DFT results

amorphous InGaZnO4 with a low mass density of 5.53 g cm⁻³, O atom (bonded to 1 In, 1 Ga and 2 Zn; 2.61 Å from the defect) at an O vacancy holding one H (charge -1; as H on metal; the missing O was bonded to 2 In and 1 Ga; nearest metals In at 1.9 Å, Ga at 1.9 Å, In at 2.1 Å, Zn at 3.9 Å and Zn at 3.9 Å) | r²SCAN (remark: such values missed their lab check; a learned potential made the glass; metals trap two of the electrons, and in HSE06 such forms are almost never as stable as charge +1) | ¹⁷O quadrupolar coupling constant C_Q 2.25 MHz | electric field gradient asymmetry parameter 0.47